Calculated properties

| formula | symmetry | system | functional | remark | result |
|---|---|---|---|---|---|
| PZT 50/50 | R3m | substitutional Pd impurity at the Pb site (Pd_Pb), at the 3a Wyckoff position with 9 O nearest neighbours, average distance 2.77 Å | r²SCAN | a lower state may be missing; the spin is unsure | unpaired electron count at charge +1 1; unpaired electron count at charge 0 0.0; unpaired electron count at charge -1 1; unpaired electron count at charge -2 0.0; Pd local moment for q = -1 (PAW sphere) 0.69 μ_B |
| amorphous phase of In-Ga-Zn-O with 10:1:1 cation stoichiometry | - | O atom (bonded to 2 In and 1 Zn; 3.92 Å from the defect) at an O vacancy (charge +2; the missing O was bonded to 4 In; nearest metals In at 2.1 Å, In at 2.2 Å, In at 2.5 Å, In at 2.6 Å and Zn at 3.4 Å) | r²SCAN | not checked against measurements; a learned potential made the glass; without the cell's charged background, about 0.2 eV higher per unit of positive charge; with the core hole its sign may differ | ΔE_B(O 1s, initial state) with respect to the pristine-film O average -0.12 eV; initial-state O 1s core-level shift (CLS) from the same atom's binding energy in the pristine structure -0.11 eV |
| amorphous indium gallium oxide with an atomic In:Ga ratio of 1:5 | - | O atom (bonded to 2 In and 2 Ga; 3.39 Å from the defect) at an O vacancy holding one H (charge -1; as H on metal; the missing O was bonded to 1 In and 2 Ga; nearest metals Ga at 1.7 Å, In at 1.8 Å, Ga at 2.2 Å, Ga at 3.2 Å and Ga at 3.3 Å) | r²SCAN | such values missed their lab check; a learned potential made the glass; metals trap two of the electrons, and in HSE06 such forms are almost never as stable as charge +1 | ¹⁷O quadrupole coupling constant (C_Q) 2.22 MHz; EFG asymmetry parameter η 0.31 |
| Al7BN8 | Cm | substitutional Sr impurity at the B site (Sr_B), alloy with ordered site occupancies | DD-RSH-CAM | a charge may not be stable; this method missed its lab check on levels | photoluminescence linewidth at 300 K for recombination of a conduction-band electron with the defect in charge state 0 0.66 eV |
| wz-ZnO:Na,Sc with 8.33% Na and 8.33% Sc as percentages of all cation sites | - | 0 GPa, Zn40Na4Sc4O48 quasirandom supercell, single configuration | r2SCAN+rVV10 | - | average Born effective charge of O perpendicular to the c axis -2.07 e; average Born effective charge of O along the c axis -2.12 e |
| the reaction NH2* + O* → NH* + OH* on Al-terminated D023-ZrAl3(110) | - | - | harmonic transition-state theory on optB88-vdW//rev-vdW-DF2 | the same calculation in rev-vdW-DF2 missed its lab check on barriers | log₁₀(k_1/s⁻¹), forward step, per site with θ = 1 for each adsorbed reactant, T = 200 °C -0.1; log₁₀(k_1/s⁻¹), forward step, per site with θ = 1 for each adsorbed reactant, T = 300 °C 2.2; log₁₀(k_1/s⁻¹), forward step, per site with θ = 1 for each adsorbed reactant, T = 400 °C 3.8; log10 of the reverse rate coefficient in s⁻¹ per surface site at 300 °C, for unit coverages of the reacting species 7.6 |
| CH3CNCH(ads) → CH2CNCH(ads) + H(ads) on CoSi2(110) with mixed Co/Si termination | - | - | r2SCAN+rVV10//rev-vdW-DF2 | not checked against measurements | reaction energy at infinite separation of the adsorbed species 0.24 eV |
| gaseous FeC8H28N2Si4 in the saturated vapor over solid Fe2(C4H14NSi2)4 (C4H14NSi2 has SMILES C[SiH](C)[N-][SiH](C)C) | - | P-1 molecular crystal with 1 formula unit in the primitive unit cell | PBE0-D4//rev-vdW-DF2 | the same calculation in rev-vdW-DF2 missed its lab check on differences between like compounds; melting and decomposition are ignored; this method overstates metal-organics' vapor pressures, on average over tenfold; the crystal's bond lengths may be wrong, to judge by measurements | molar fraction at a saturation vapour pressure of 1 Torr 0.21 |